{"formula": "amorphous mixed oxide of indium, gallium and zinc in the atomic proportions 10:1:1", "case": "In atom (bonded to 6 O; 3.59 Å from the defect) at an O vacancy holding two H (charge 0; as two H on metals; the missing O was bonded to 2 In and 1 Ga; nearest metals In at 1.8 Å, In at 2.1 Å, Ga at 2.9 Å, In at 3.2 Å and In at 3.5 Å)", "xc": "LAK on r2SCAN geometries", "remark": "such values missed their lab check, which had only other elements; a learned potential made the glass", "¹¹⁵In C_Q [MHz]": 148}
{"formula": "amorphous In-Ga oxide (In:Ga = 2:1)", "case": "In atom (bonded to 6 O at 2.11 to 2.25 Å), defect-free, quenched sample 5", "xc": "HSE06 on r2SCAN geometries", "remark": "such values missed their lab check, which had only other elements; a learned potential made the glass", "¹¹⁵In C_Q [MHz]": 200}
{"formula": "amorphous indium zinc oxide with an atomic In:Zn ratio of 2:1", "case": "In atom (bonded to 6 O; 2.82 Å from the defect) at interstitial H (charge +1; as a hydroxyl; nearest metals In at 2.6 Å, In at 2.7 Å, In at 2.8 Å, In at 2.9 Å and In at 3.0 Å)", "xc": "r²SCAN", "remark": "such values missed their lab check, which had only other elements; a learned potential made the glass; the sign means little, as η is near 1", "¹¹⁵In C_Q [MHz]": 107, "EFG asymmetry parameter η": 1}
{"formula": "amorphous indium gallium oxide with an atomic In:Ga ratio of 1:1", "case": "In atom (bonded to 6 O; to 5 O without the defect; 3.62 Å from the defect) at an O vacancy (charge +2; the missing O was bonded to 3 In and 1 Ga; nearest metals In at 2.4 Å, In at 2.4 Å, Ga at 2.5 Å, In at 2.6 Å and Ga at 3.1 Å)", "xc": "LAK on r2SCAN geometries", "remark": "such values missed their lab check, which had only other elements; a learned potential made the glass; includes a lasting rearrangement of the glass", "¹¹⁵In C_Q [MHz]": 281}
{"formula": "amorphous indium zinc oxide with an atomic In:Zn ratio of 5:1", "case": "In atom (bonded to 5 O; to 4 O without the defect; 2.58 Å from the defect) at interstitial H (charge -1; as a hydroxyl; nearest metals Zn at 2.5 Å, In at 2.6 Å, In at 2.9 Å, In at 2.9 Å and In at 3.0 Å)", "xc": "r²SCAN", "remark": "such values missed their lab check, which had only other elements; a learned potential made the glass; it may ionize in a larger cell; metals trap two of the electrons, and in HSE06 such forms are almost never as stable as charge +1", "¹¹⁵In C_Q [MHz]": 81, "EFG asymmetry parameter η": 0.60}
{"formula": "amorphous indium gallium oxide with an atomic In:Ga ratio of 3:1", "case": "In atom (bonded to 6 O at 2.14 to 2.32 Å), non-defective cell, melt-quench realization 6", "xc": "HSE06 on r2SCAN geometries", "remark": "such values missed their lab check, which had only other elements; a learned potential made the glass", "¹¹⁵In C_Q [MHz]": 133}
{"formula": "amorphous In-Ga-Zn oxide (In:Ga:Zn = 3:1:1)", "case": "In atom (neighbours O at 2.05, 2.12, 2.14, 2.17, 2.23 and 2.63 Å; nearest metal In at 3.13 Å; 2.89 Å from the defect) at interstitial H (charge +1; as a hydroxyl; nearest metals In at 2.3 Å, In at 2.6 Å, In at 2.7 Å, In at 2.9 Å and In at 3.3 Å)", "xc": "r²SCAN", "remark": "such values missed their lab check, which had only other elements; a learned potential made the glass; includes a lasting rearrangement of the glass", "¹¹⁵In C_Q [MHz]": 209, "EFG asymmetry parameter η": 0.69}